## Pd₄FeDy (space group P6̄m2), keeping the DyFeNi₄ lattice
DFT-PBEsol results
calculated band gap: 0.00 eV

## Al₄TeSe₂S (space group P3m1)
r²SCAN+rVV10 results
remark: without LO-TO splitting
top optical phonon: 462 cm-1

## Ti₃HfO₈ (space group C2/m), +3% biaxial strain parallel to (100)
PET-OMAD-S (machine-learned potential) results
energy relative to the unstrained cell: 19.17 meV/atom
mean in-plane stress, positive in tension: 9.489 GPa

## Ti₂NiMgO₆ (space group R3)
hybrid DFT (HSE06) results
largest spin moment on one atom: 1.704 μB